Computed values

With HSE06, we obtain for a H_i center in wolframite-type ScNbO4 (P2/c) (remark: further charges may be stable) an E(+1/0) - E_VBM of 4.39 eV and an E_CBM - E(+1/0) of 0.81 eV.
With r²SCAN, we obtain for the (10-11) face of ordered Hf0.5Ti0.5As (P63mc) (outermost layer Hf, subsurface As) an electron work function of 3.47 eV.
Calculations on La on Ba's site in Ba3(AsO4)2 (R-3m) (site 3a at 0 0 0) with HSE06 yield an E(+1/−1) - E_VBM of 4.50 eV and an E_CBM - E(+1/−1) of 1.79 eV.
Calculations on a H_i center in bulk Janus 3R-MoSeS with DD-RSH-CAM yield an E(+1/0) - E_VBM of 1.03 eV, an E_CBM - E(+1/0) of 0.31 eV, an E(0/−1) - E_VBM of 1.32 eV and an E_CBM - E(0/−1) of 0.02 eV.